formula, case, functional, remark, result
the gas-phase addition WOF4 + HCl → W(OH)ClF4, -, PW6B95-D3(BJ)//ωB97X-D3(BJ), not checked against measurements, ΔrH(298 K) -5.8 kJ/mol
gas-phase reaction Rh(acac)(chd) + NH3 → Rh(NH2)(chd) + Hacac, "acac: acetylacetonato, chd: 1,3-cyclohexadiene", PBE0-D3(BJ), not checked against measurements, ΔH_rxn at 298 K 126.1 kJ/mol; ΔS_rxn at 298 K and 1 bar 53 J/(mol K)
gas-phase reaction Ta(NtBu)(NEt2)3 + NH3 → Ta(NtBu)(NH2)(NEt2)2 + HNEt2, -, ωB97M-V//PBE0-D3(BJ), not checked against measurements, ΔH_rxn at 298 K 5.9 kJ/mol; G(products) − G(reactants) at 298 K and 1 bar -9 kJ/mol; G(products) − G(reactants) at 500 K and 1 bar -21 kJ/mol; G(products) − G(reactants) at 700 K and 1 bar -34 kJ/mol
gas-phase reaction BiPh3 + NH3 → BiPh2(NH2) + C6H6, -, PBE0-D3(BJ), not checked against measurements, ΔH_rxn at 298 K 1.2 kJ/mol; ΔS_rxn at 298 K and 1 bar 24 J/(mol K)
homogeneous gas-phase protolytic reaction between SiH2Cl2 and N2H4 producing SiHCl2NHNH2 and H2, -, CCSD(T)//ωB97X-D3(BJ), -, ΔrH(298 K) -63.3 kJ/mol
the gas-phase reaction CFCOH → CHF + CO, -, r²SCAN-D4//PBE0-D3(BJ), not checked against measurements, ΔrH(298 K) 70.8 kJ/mol
homogeneous gas-phase protolytic reaction between SiH(CH3)3 and HCOOH producing Si(CH3)3(OCHO) and H2, -, CCSD(T)//ωB97X-D3(BJ), -, ΔrH(298 K) -98.2 kJ/mol
gas-phase ligand-exchange reaction RhF6 + AlH3 → RhHF5 + AlH2F, -, PW6B95-D3(BJ)//ωB97X-D3(BJ), "not checked against measurements; a species has a lower, rearranged form", ΔrH(298 K) -248.0 kJ/mol
gas-phase reaction Sn(Me-amd)2 + H2O → Sn(OH)(Me-amd) + HMe-amd, "Me-amd: N,N'-dimethylacetamidinato", PBE0-D3(BJ), not checked against measurements, ΔH_rxn at 298 K 12.8 kJ/mol; ΔS_rxn at 298 K and 1 bar 32 J/(mol K)
gas-phase abstraction Ta((CH3)3CN)(N(CH3)2)3 + H → Ta(CH3C(CH2)(CH3)N)(N(CH3)2)3 + H2, -, PW6B95-D3(BJ)//ωB97X-D3(BJ), the same calculation in ωB97M-V missed its lab check on transition metals' reaction enthalpies, ΔrH(298 K) -4.7 kJ/mol
gas-phase reaction Si(CH3)3(NHSi(CH3)3) + cyclo[OSiH2OSiH2OSiH2] → Si(CH3)3(NHSiH2OSiH2OSiH2OSi(CH3)3), second reactant: a molecular model of a siloxane ring of three Si; surface modeled: silica, PW6B95-D3(BJ)//ωB97X-D3(BJ), not checked against measurements, ΔrH(298 K) -56.1 kJ/mol
gas-phase reaction InH2Ph → InH + C6H6, -, PBE0-D3(BJ), not checked against measurements, ΔH_rxn at 298 K -12.1 kJ/mol; ΔS_rxn at 298 K and 1 bar 116 J/(mol K)
gas-phase abstraction from SiCl4 by SiH3 to form SiCl3 and SiH3Cl, -, r²SCAN-D4//ωB97X-D3(BJ), -, ΔrH(298 K) -0.2 kJ/mol
gas-phase reaction Mo(OMe)4 → MoH(OMe)3 + HCHO, -, PBE0-D3(BJ), not checked against measurements; a ground state's spin is unsure, ΔH_rxn at 298 K 141.9 kJ/mol; ΔS_rxn at 298 K and 1 bar 196 J/(mol K)
gas-phase reaction Hf(N(CH3)2)3Cp + C6H5OH → Hf(OC6H5)(N(CH3)2)2Cp + HN(CH3)2, "second reactant: a molecular model of a phenolic hydroxyl; surface modeled: an oxidised carbon mask, or a resist", PW6B95-D3(BJ)//ωB97X-D3(BJ), not checked against measurements, ΔrH(298 K) -83.5 kJ/mol
the gas-phase reaction Te(OMe)2 → TeH(OMe) + HCHO, -, r²SCAN-D4//PBE0-D3(BJ), not checked against measurements, ΔH_rxn at 298 K 77.3 kJ/mol
the gas-phase reaction Si(CH3)3(N(CH3)2) + SiH3NHSiH3 → Si(CH3)3(N(SiH3)2) + HN(CH3)2, second reactant: a molecular model of an imide bridge; surface modeled: silicon nitride, r²SCAN-D4//ωB97X-D3(BJ), not checked against measurements, ΔrH(298 K) -19.2 kJ/mol
gas-phase reaction Cu(NEtMe) → Cu(NHMe) + C2H4, -, ωB97M(2)//PBE0-D3(BJ), not checked against measurements, ΔH_rxn at 298 K 84.5 kJ/mol
homogeneous gas-phase protolytic reaction between NbI5 and HCOOH producing Nb(HCOO)I4 and HI, -, CCSD(T)//ωB97X-D3(BJ), the same calculation in ωB97M-V missed its lab check on transition metals' reaction enthalpies, ΔrH(298 K) -9.7 kJ/mol
gas-phase reaction MoO2F2 + H2 → MoO2HF + HF, -, r²SCAN-D4//PBE0-D3(BJ), not checked against measurements, ΔH_rxn at 298 K 136.3 kJ/mol
the gas-phase reaction AlH(CH3)F → Al(CH2)F + H2, -, RPBE//PBE0-D3(BJ), not checked against measurements, ΔrH(298 K) 273.4 kJ/mol
gas-phase reaction Al(EtCp)(CH3)2 → AlH(CH3)2 + cyclo[C(CHCH3)CHCHCHCH], -, ωB97M-V//PBE0-D3(BJ) in PySCF, this method missed its lab check, ΔrH(298 K) 185.9 kJ/mol
gas-phase reaction MoO2Br2 + cyclo[OSiH2OSiH2OSiH2] → MoO2(OSiH2OSiH2OSiH2Br)Br, second reactant: a molecular model of a siloxane ring of three Si; surface modeled: silica, PW6B95-D3(BJ)//ωB97X-D3(BJ), not checked against measurements, ΔrH(298 K) -12.5 kJ/mol
gas-phase ligand-exchange reaction RhCl(CO)2 + SiH2I2 → RhI(CO)2 + SiH2ClI, -, r²SCAN-D4//ωB97X-D3(BJ), not checked against measurements, ΔrH(298 K) -41.7 kJ/mol